a C dangling bond (backed by three Si) with added F near the interface of Al2O3 on 4H-SiC(0001), 1.1 Å into the 4H-SiC from interface 2, the C face, (000-1), of 4H-SiC against Al2O3; DFT-HSE06 (remark: one site in one model; the site was built around H, so may be tight; a lower structure may be missing; the passivant also bonds to other atoms; not checked against measurements); passivation reaction energy (negative if exothermic) exchanging atoms with F2 molecules (Fermi level at mid-gap of 4H-SiC): -2.26 eV; passivation reaction energy (negative if exothermic) from HF, releasing 1/2 H2 (Fermi level at mid-gap of 4H-SiC): 0.65 eV
an isolated pair of neutral Al and Sc atoms, lowest electronic state found, relative to the separate atoms; scalar-relativistic PBE0 (remark: not checked against measurements); interaction energy (1 Å apart): 74.69 eV; interaction energy (1.1 Å apart): 49.22 eV; interaction energy (1.2 Å apart): 31.86 eV; interaction energy (1.3 Å apart): 20.87 eV; interaction energy (1.4 Å apart): 13.91 eV; interaction energy (1.5 Å apart): 9.429 eV
one Sn atom on free-standing graphene with a Stone-Wales defect; rev-vdW-DF2 on r2SCAN+rVV10 geometries (remark: the same calculation in r2SCAN+rVV10 missed its lab check); binding energy (at its deepest site, against the free atom, positive if bound): 1.37 eV; energy relative to the free atom (at the transition state for passing through): 5.13 eV; energy relative to an adatom on the pristine sheet (at its deepest site): -0.90 eV; energy relative to an adatom on the pristine sheet (at the transition state for passing through): 5.60 eV
the gas-phase reaction SiH3Me + HF → SiH3F + CH4; ωB97M(2)//PBE0-D3(BJ) (remark: not checked against measurements; the barrier from the reactants' complex may be much higher); activation enthalpy at 298 K (one step, from separated reactants): 153.2 kJ/mol
the reaction Al(CH3CH(CH2)CH3)2* + Ti(N(CH3)2)2Cl2* → Al(CH3CH(CH2)CH3)2Cl* + Ti(N(CH3)2)2Cl* on Al-terminated γ-TiAl(110); harmonic transition-state theory on optB88-vdW//rev-vdW-DF2 (remark: the same calculation in rev-vdW-DF2 missed its lab check on barriers); log10 of the forward rate constant in s⁻¹ (200 °C, per site at unit coverages): 7.9; log10 of the forward rate constant in s⁻¹ (300 °C, per site at unit coverages): 8.8; log10 of the forward rate constant in s⁻¹ (400 °C, per site at unit coverages): 9.5; log10 of the backward rate constant in s⁻¹ (300 °C, per site at unit coverages): 8.1
underdense amorphous InGaZnO₄ of density 5.53 g/cm³, 11 O atoms (those within 4 Å of the defect) at interstitial H (charge -1; as H on metal; nearest metals Ga at 1.7 Å, Ga at 2.0 Å, Zn at 2.9 Å, Ga at 2.9 Å and Ga at 3.4 Å); DFT-r2SCAN (remark: not checked against measurements; a learned potential made the glass; usually not the lowest form at this charge; includes a lasting rearrangement of the glass; without the cell's charged background, about 0.2 eV higher per unit of positive charge); mean initial-state O 1s binding-energy shift (relative to the same atoms without the defect): -0.24 eV
gas-phase dissociative ionization e⁻ + ReO3(OMe) → ReO3⁺ + OCH3 + 2 e⁻; ωB97M-V//ωB97X-D3(BJ) (remark: not checked against measurements); thermochemical threshold energy at 0 K: 14.82 eV
α-cristobalite SiO₂(101) surface with 4.9 single silanols/nm², etch step (*O)3SiF + CF4(g) → (*O)2SiF2 + *OCF3 (CF4 breaking the Si-O back bond), A_cell = 1.63 nm²; HSE06-D3(BJ)//r2SCAN+rVV10 (remark: not checked against measurements); adsorption energy before reaction (negative if bound): -0.15 eV; reaction energy (from the separated reactants to the product): 0.53 eV
binding of the C₅H₇O₂⁻ anion to [Pt(H₂O)₄]²⁺ yielding [Pt(C₅H₇O₂)(H₂O)₂]⁺ + 2 H₂O in water, ligand, in any protonation state: acetylacetonate; ωB97M-V/SMD//B3LYP-D4 with 12 explicit outer waters plus a DLPNO-CCSD(T) correction found without them (remark: the same calculation in ωB97M-V/SMD missed its lab check; the method's mean absolute error on like measurements is 2.3 log units); log10 of the binding constant at 25 °C: 15.7
amorphous Si₃N₄ slab bearing 4.3 NH₂ and 4.3 NH per square nanometer of surface, etch step (*N)3Si(OH) + H2O(g) → (*N)2Si(OH)2 + *NH (H2O breaking the Si-N back bond, with a neighbouring group of the surface as the proton's relay), attack on the 1.75 Å bond of the Si with pre-reaction bonds to O (1.65 Å) and N (1.74, 1.75, 1.77 Å), in a cell of 1.16 nm²; RPBE//r2SCAN+rVV10 (remark: not checked against measurements; its edge-sharing tetrahedra may be unusually reactive; one patch of a glass that a learned potential made; one site of one small amorphous model; the surface is metastable, as it has a lower form); reaction energy (from the separated reactants to the product): 0.02 eV
SiO₂/Si(001), O atom (bonded to 1 B at 1.37 Å and 1 Si at 1.65 Å with an angle of 131°; bonded to the added B; 2.0 Å into the amorphous SiO2 from the interface) at a Si dangling bond (backed by three O) with B in place of the Si (charge 0; 3.3 Å into the amorphous SiO2 from the interface) in a stack; DFT-HSE06 (remark: one small model of the interface); intrinsic-atomic-orbital (IAO) charge of O (ground state): -0.70 e
monoclinic (P21/c) ZrO2 with Ge on 12.5% of the cation sites, with the dopants filling adjacent cation planes in turn, normal to the polar phase's a axis, stress-free, Zr28Ge4O64 cell; DFT-r2SCAN; mean static permittivity (at fixed strain): 20.4; lowest principal static permittivity (at fixed strain): 16.9; middle principal static permittivity (at fixed strain): 21.2; highest principal static permittivity (at fixed strain): 23.0
indium zinc oxide (amorphous, 2 In per 1 Zn), defect-free quenched configuration #1; HSE06 ΔSCF on r2SCAN geometries (remark: such values missed their lab check; a learned potential made the glass); change in the mean binding-energy difference O 1s less In 3d (relative to crystalline In2O3): -0.13 eV; change in the mean binding-energy difference O 1s less Zn 2p (relative to crystalline ZnO): -0.54 eV
gas-phase dissociative electron attachment e⁻ + InCl2(dmae) → InCl2⁻ + dmae, dmae: 2-dimethylaminoethoxo; PBE0-D3(BJ)//ωB97X-D3(BJ) (remark: not checked against measurements); thermochemical threshold energy at 0 K: 0.49 eV
reaction of adsorbed cyclo[C(CC)CCHCCHCH] with adsorbed O to adsorbed cyclo[C(CC)CCCCHCH] and OH on Ru(101̄1); optB88-vdW//rev-vdW-DF2 (remark: not checked against measurements); reaction energy (each species adsorbed separately): 0.89 eV
monoclinic HfO₂, substitutional manganese on the hafnium site, charge +2, spin 5/2, about C1 symmetry, nucleus: Mn with 6 O at 1.83 to 2.05 Å, part of the defect and with the most spin; PBEsol on HSE06 geometries (remark: not checked against measurements); quadrupole coupling eQVzz/h of ⁵⁵Mn: 18.9 MHz
wurtzite Al₀.₇₅Sc₀.₂₅N with 4.17% Zn and 4.17% Hf on the cation sublattice, zero pressure, one Al₃₂Sc₁₂Hf₂Zn₂N₄₈ SQS; DFT (LDA); static permittivity perpendicular to c (at fixed strain): 9.78; static permittivity along c (at fixed strain): 13.44
Si₂N₂O (Cmc2₁), missing nitrogen atom, charge +2, spin 1/2, about C1 symmetry, nucleus: O with 2 Si at 1.59 to 1.67 Å, 3.64 Å from the atom with the most spin; DFT-HSE06 (remark: this charge is never the stable one); principal ¹⁷O hyperfine value (smallest in size): -37.7 MHz; principal ¹⁷O hyperfine value (middle in size): -38.2 MHz; principal ¹⁷O hyperfine value (largest in size): -52.5 MHz; core-polarization part of the isotropic ¹⁷O hyperfine coupling: 3.00 MHz
NH₃-for-S substitution in a suspended 2H-MoS₂ monolayer; r2SCAN+rVV10 (remark: the same atoms are lower as another defect; a lower bound, as the guest's own compounds aren't counted; not checked against measurements); formation energy when neutral (Mo-rich, with N from N2 gas and H from H2 gas): 0.32 eV; formation energy when neutral (S-rich, with N from N2 gas and H from H2 gas): 1.71 eV
near-interfacial V_O in an amorphous HfO₂/InGaZn₄O₇ bilayer, both layers amorphous, 0.8 Å into the amorphous HfO2 from interface 2, total charge +2, reaction: H in the O vacancy + H on a nearby anion → the vacancy + H2; HISS (remark: one path at one site in one model; the products have a lower arrangement; not checked against measurements); reverse barrier: 0.14 eV
prereactive complex in the gas-phase abstraction reaction of TiI₄ with CH₃ forming TiI₃ and CH₃I, 2S+1 = 2; ωB97X-D3(BJ); Ti-I distance (bond that the reaction breaks): 2.51 Å; Ti-I Mayer bond order (bond that the reaction breaks): 1.29; C-I distance (bond that the reaction forms): 3.41 Å; C-I Mayer bond order (bond that the reaction forms): 0.00
gallium zinc oxide (amorphous, 1 Ga per 1 Zn), Ga atom (bonded to 4 O; 1.76 Å from the defect) at an O vacancy (charge +2; the missing O was bonded to 2 Ga and 2 Zn; nearest metals Ga at 1.8 Å, Ga at 2.4 Å, Zn at 2.5 Å, Zn at 2.8 Å and Zn at 2.8 Å); HSE06 on r2SCAN geometries (remark: such values missed their lab check; a learned potential made the glass; includes a lasting rearrangement of the glass); quadrupole coupling C_Q of ⁷¹Ga: -16.4 MHz
CNH2 adsorbed on Co(0001); RPBE//rev-vdW-DF2 (remark: the same calculation in rev-vdW-DF2 missed its lab check); formation energy (against CH4(g), NH3(g) and H2(g)): 1.81 eV
the aqueous oxidation of the Si-Si bond of SiH(OH)2-SiH3 (a cluster model of silicon) by H2O2, 3 further explicit waters, etchant at 1 mol/L, multistep oxidation; B3LYP-D4/C-PCM (remark: this method missed its lab check); Gibbs energy rise at 25 °C (between the two points that set ωB97M-V's barrier): 82.5 kJ/mol
amorphous Al2O3 with 7.2 OH per nm², WCl5 adsorbed on a full inhibitor layer of (dimethylamino)trimethylsilane (bound by SiMe3(NMe2) + H* → SiC3H9* + C2H7N; 2.7 per nm²), 1.11 nm² cell, gas at 10 Pa; transition-state theory on HSE06-D3(BJ)//r2SCAN+rVV10 (remark: not checked against measurements; one patch of a glass that a learned potential made; the slab has a lower form; with estimated vibrations); log10 of the equilibrium fractional coverage by the intact molecule, ignoring reactions (400 °C): -7.2
the gas-phase addition Mo((CH3)3CN)2(N(CH3)2)2 + H2 → MoH((CH3)3CNH)((CH3)3CN)(N(CH3)2)2; r2SCAN-D4//ωB97X-D3(BJ) (remark: not checked against measurements); activation enthalpy at 298 K (from separated reactants, singlet path): 146.8 kJ/mol
a-In–Ga–Zn–O with cation ratio In:Ga:Zn = 2:3:1, O atom (bonded to 3 Ga at 1.84 to 1.89 Å), defect-free quenched configuration #1; r2SCAN with semicore states (remark: such values missed their lab check; a learned potential made the glass); quadrupole coupling C_Q of ¹⁷O: 5.44 MHz
Co_5 cluster on a 1T-HfS₂ monolayer, minimum-energy configuration found, non-reacted with the surface; rev-vdW-DF2 (remark: the same calculation in r2SCAN+rVV10 missed its lab check; rests on an intact structure that is metastable against reacting with the surface; the program warned about an electronic state; the flat form isn't level); binding energy per atom against isolated adatoms (positive if bound): -0.06 eV; energy to detach one atom as an isolated adatom: -0.15 eV; energy per atom relative to the bulk metal: 1.24 eV; binding energy per atom against free atoms (positive if bound): 3.93 eV; energy to split into adsorbed clusters of 3 and 2 atoms: -0.03 eV
an isolated pair of neutral He and Li atoms, lowest electronic state found, the interaction energy over the bare nuclei's repulsion; scalar-relativistic r2SCAN (remark: not checked against measurements); screening function (2 Å apart): 0.00564; screening function (2.2 Å apart): 0.00494; screening function (2.4 Å apart): 0.00422; screening function (2.6 Å apart): 0.00345; screening function (2.8 Å apart): 0.00270; screening function (3 Å apart): 0.00205
the aqueous half-reaction [Fe(C2H3N3)(H2O)5]³⁺ + e⁻ ⇌ [Fe(C2H3N3)(H2O)5]²⁺, ligand, in any protonation state: 1,2,4-triazole; PBE0-D3(BJ)/SMD//B3LYP-D4 with no outer waters and a literature proton hydration energy (remark: the same calculation in ωB97M-V/SMD missed its lab check; the method's mean absolute error on like measurements is 0.38 V); standard reduction potential vs SHE: 1.65 V
OH⁻-induced splitting of the Si–N bond of the water-solvated silicon nitride cluster Si(NH₂)₃-NH₂, 3 additional explicit water molecules, 1 M etchant, associative mechanism; B3LYP-D4/C-PCM (remark: this method missed its lab check; ωB97M-V's Si-N barriers are far below those from measured etch rates); Gibbs energy rise at 25 °C (between the two points that set ωB97M-V's barrier): 82.5 kJ/mol
dissociation of an isolated IrF₂Cl molecule into IrF₂ and Cl⁻ upon capture of a free electron; CCSD(T)//ωB97X-D3(BJ) (remark: not checked against measurements); thermochemical threshold energy at 0 K: -1.03 eV